Simulation summary

* reaction Ir(MeCp)(chd)* → Ir(chd)* + (MeCp)* on Ir(211) precovered with 1.6 (MeCp) per nm², 1.82 nm² cell, chd: 1,3-cyclohexadiene: optB88-vdW//rev-vdW-DF2 (remark: the same calculation in rev-vdW-DF2 missed its lab check on clean surfaces' barriers) energy of the transition state relative to the gas-phase reactant -2.64 eV, energy of the transition state less that on the clean surface, both relative to the gas 1.23 eV
* zb-GaN:Ca,Nb with Ca on 25% and Nb on 12.5% of cation sites, stress-free, one quasi-random Ga30Ca12Nb6N48 cell: HSE06 on r²SCAN+rVV10 geometries (remark: not checked against measurements) highest filled level relative to the wurtzite phase's (aligned at the anions) -0.02 eV, lowest empty level relative to the wurtzite phase's (aligned at the anions) -0.25 eV
* a-InGaZnO (In:Ga:Zn = 5:1:6), O atom (bonded to 4 In; 2.95 Å from the defect) at interstitial H (charge +1; as a hydroxyl; nearest metals In at 2.6 Å, In at 2.7 Å, In at 2.7 Å, Zn at 2.9 Å and Ga at 2.9 Å): r²SCAN (remark: such values missed their lab check; a learned potential made the glass; includes a lasting rearrangement of the glass) quadrupole coupling C_Q of ¹⁷O 3.56 MHz, field-gradient asymmetry η 0.62
* gaseous IrH2, name: iridium dihydride: G0W0@ωB97X-D3(BJ)//ωB97X-D3(BJ) (remark: not checked against measurements) binding energy of occupied level 1 (counted from the highest, with levels of like energy grouped) 8.6 eV, binding energy of occupied level 2 (counted from the highest, with levels of like energy grouped) 8.9 eV, binding energy of occupied level 3 (counted from the highest, with levels of like energy grouped) 9.2 eV, binding energy of occupied level 4 (counted from the highest, with levels of like energy grouped) 9.4 eV, binding energy of occupied level 5 (counted from the highest, with levels of like energy grouped) 12.4 eV, binding energy of occupied level 6 (counted from the highest, with levels of like energy grouped) 12.5 eV
* NiSi₂ (space group Fm-3m, no. 225), Cr diffusion via vacancies, on Ni's site, paired with a vacancy of Ni: optB86b-vdW on r²SCAN geometries (remark: not checked against measurements) solute-vacancy binding energy (positive if they attract) 0.06 eV
* amorphous In-Zn-O with In:Zn = 1:5, O atom (of a hydroxyl; neighbours Zn at 1.99 Å (which has 4 O), Zn at 2.15 Å (4 O), Zn at 2.18 Å (5 O); H at 0.997 Å; 1.0 Å from the defect) at interstitial H (charge +1; as a hydroxyl; nearest metals Zn at 2.2 Å, Zn at 2.4 Å, Zn at 2.6 Å, Zn at 2.7 Å and In at 2.8 Å): HSE06 on r²SCAN geometries (remark: such values missed their lab check; a learned potential made the glass) quadrupole coupling C_Q of ¹⁷O -3.69 MHz, field-gradient asymmetry η 0.30
* a single Mn adatom at an A step (with a square microfacet) of Ru(0001): GGA-PBEsol distance to the nearest Ru atom (at the step's foot) 2.47 Å, Bader charge (at the step's foot) 0.50 e, magnitude of its Hirshfeld spin moment (at the step's foot) 3.63 μB
* Ge substituting for one Si atom at a depth of 2.1 Å in Sc-terminated ScSi(010), axes c < a < b: rev-vdW-DF2 (remark: run without spin, though it may be magnetic) height of Ge above the clean surface's top atoms -2.13 Å, displacement of Ge from the lattice site 0.05 Å, distance from Ge to the nearest Si 2.56 Å, distance from Ge to the nearest Sc 2.73 Å, Bader charge of Ge -1.36 e, largest displacement of a host atom 0.04 Å